DFT results

At the transition-state theory on optB88-vdW//r2SCAN+rVV10 (no better than guessing on published processes) level, the initial uptake of bis(ethylbenzene)molybdenum after the inhibitor ethanol (100 Pa; a full layer wherever it stays) on bare Mo(110) versus amorphous SiO2 with 4.1 OH per nm² (precursor at 10 Pa) (remark: r2SCAN+rVV10 missed its lab check on sticking probabilities; first steps on ideal surfaces, not a film's selectivity; one patch of a glass that a learned potential made; the limits are for a further step that takes 1 s or no time; the slab has a lower form; this approach missed its lab check on selectivity; uptake on Mo(110) is rough; uptake on SiO2 is rough) shows a lower limit of log10 of the uptake rate on Mo(110) over that on SiO2 (150 °C) of -11.7, a lower limit of log10 of the uptake rate on Mo(110) over that on SiO2 (250 °C) of -8.6, a lower limit of log10 of the uptake rate on Mo(110) over that on SiO2 (350 °C) of -7.3, a upper limit of log10 of the uptake rate on Mo(110) over that on SiO2 (150 °C) of -8.5, a upper limit of log10 of the uptake rate on Mo(110) over that on SiO2 (250 °C) of -4.3 and a upper limit of log10 of the uptake rate on Mo(110) over that on SiO2 (350 °C) of -1.4.